At the GLLB-SC level, Ga4SnSb2Te (space group No. 121) shows a calculated excess of the least direct gap over the band gap in GLLB-SC of 0.00 eV.

According to GLLB-SC, SrPbF4 (space group P4/mmm) has a calculated excess of the least direct gap over the band gap in GLLB-SC of 0.68 eV.

According to GLLB-SC, CdSiP2 chalcopyrite has a calculated excess of the least direct gap over the band gap in GLLB-SC of 0.00 eV.

According to GLLB-SC, Cs3CaSn2Br9 (space group No. 46) has a calculated excess of the least direct gap over the band gap in GLLB-SC of 0.00 eV.

At the GLLB-SC level, Ca4SnSe2S3 (space group R-3m) shows a calculated excess of the least direct gap over the band gap in GLLB-SC of 0.11 eV.